1. free-standing (010) slab of polar orthorhombic (Pca21) Hf<sub>0.5</sub>Zr<sub>0.5</sub>O<sub>2</sub> with 6 cation layers, peroxo species formed by adding 2 O to each surface of a 27 Å² cell, c-axis polarization, Hf and Zr occupying alternate cation planes: HSE06 on r2SCAN+rVV10 geometries (remark: this method missed its lab check; the k-mesh can miss a band edge) average bulk-referenced IP of the two surfaces 10.32 eV
2. free-standing (001) slab of polar orthorhombic (Pca21) HfO<sub>2</sub> with 6 cation layers, polarization along c, 1 F⁻ adsorbed on the positive surface and 1 H⁺ on the negative surface per 26 Å² cell: one-shot HSE06 on r2SCAN+rVV10 orbitals and geometries (remark: this method missed its lab check; sensitive to the arrangement of H; the k-mesh can miss a band edge) E<sub>vac</sub> − E<sub>VBM</sub>(bulk) at the positive polar surface 7.53 eV, ionization energy from the bulk VBM at the negative polar surface 7.61 eV
3. m-ZrO<sub>2</sub> (-111) slab in vacuum (P21/c, 5 cation layers), under +1.5% biaxial strain, clean surfaces: r2SCAN+rVV10 (remark: not checked against measurements; the k-mesh can miss a band edge) average ionization potential of the two surfaces 6.77 eV, electron affinity averaged over both surfaces 2.82 eV, calculated band gap (counting any surface states) 4.0 eV